Calculated properties

compound; case; theory; remark; displacement of Ca from the lattice site [Å]
4H-silicon carbide; Ca on the C site, 4H polytype, hexagonal (h) C site, charge -1, 1 unpaired electron, Ca relaxed off the site; r²SCAN; its structure depends on the supercell's size; 0.86
wurtzite aluminum nitride; Ca on the Al site, charge state -1; r²SCAN; -; 0.03